Simulation summary

Mo3S4SeTe (Cm), at 6 GPa | r²SCAN+D3(BJ) | mean atomic volume: 17.9 Å³/atom